{"compound": "Ta2NbWO8", "space_group": "Imm2", "method": "GGA-PBEsol", "bulk modulus [GPa]": 270}
{"compound": "WMo5", "space_group": "C2/m", "system": "+2% biaxial strain in the (100) plane", "method": "EAM (force field)", "energy relative to the unstrained cell [meV/atom]": 18.08, "mean in-plane stress, positive in tension [GPa]": 9.045}
{"compound": "As1 Ge1 P1 Zn1", "space_group": "No. 24", "method": "PBE+D3(BJ)", "remark": "doubtful: it includes the strain energy of another functional's geometry", "formation energy [eV/atom]": -0.15}
{"compound": "O2 Sn1 Zn1", "space_group": "No. 99", "method": "optB88-vdW", "volume [Å³/atom]": 16.7}
{"compound": "HgZnSeTe", "space_group": "R3m", "system": "-3% biaxial strain in the (10-10) plane, other dimensions held", "method": "SevenNet-l3i5 (machine-learned potential)", "lowest optical phonon at the zone centre (negative if imaginary) [cm⁻¹]": 21.51}
{"compound": "orthorhombic LaTaO4", "system": "+1.5% biaxial strain in the (001) plane", "method": "r²SCAN", "computed smallest direct gap [eV]": 3.837}
{"compound": "In1 Se1", "space_group": "No. 58", "experimental value": "In1 Se1 (phase not stated): band gap = 1.2 eV (approximate)", "method": "HSE06@PBE", "computed band gap [eV]": 1.43}
{"compound": "P2 Se1", "space_group": "No. 141", "method": "GGA-PBEsol", "volume [Å³/atom]": 17.2}
{"compound": "PbGe2SnTe5", "space_group": "P3m1", "system": "+2% biaxial strain in the (0001) plane", "method": "rev-vdW-DF2", "lattice constant a [Å]": 4.360, "lattice constant c [Å]": 16.73, "density [g/cm³]": 6.686, "mean distance to the nearest neighbour [Å]": 2.987, "shortest distance from Pb to its first shell of neighbours [Å]": 3.057, "longest distance from Pb to its first shell of neighbours [Å]": 3.057}
{"compound": "GaAlNP", "space_group": "P3m1", "system": "-3% uniaxial strain along [11-20]", "method": "GGA-PBEsol", "energy relative to the unstrained cell [meV/atom]": 5.682, "uniaxial stress, positive in tension [GPa]": -4.083}
{"compound": "Al1 Au1 Te2", "space_group": "No. 156", "system": "-2.4% biaxial strain in the (0001) plane", "method": "MACE-MPA-0 (machine-learned potential)", "energy relative to the unstrained cell [meV/atom]": 6.558, "mean in-plane stress, positive in tension [GPa]": -1.412}
{"compound": "ordered LiBa0.5Sr0.5Br3", "space_group": "No. 123", "method": "PBE+D3", "computed band gap [eV]": 3.30}